[r2SCAN+rVV10] LaNiIn4 in Cmcm: G-modulus = 39 GPa, Young modulus = 99 GPa
[r2SCAN meta-GGA] famatinite-type InGa3P4 (103): surface energy γ = 0.99 J/m²
[r2SCAN+rVV10] BaGa in R-3m: computed band gap = 0.00 eV
[r2SCAN+rVV10] zinc-blende BePo in F-43m: computed band gap = 1.88 eV